Calculated properties

We ran BSE on r2SCAN on triclinic NH₃OF₄ (P1, no. 1) and found that its oxygen K-edge XANES linear dichroic signal is 15.278 Mb and its redshift of the first oxygen K-edge peak from the conduction band onset by the Bethe-Salpeter equation is 7.5 eV.

When rhombohedral ZnLi₄Si₂ (R-3m, no. 166) is calculated with LDA, the volume per atom is 15 Å^3/atom.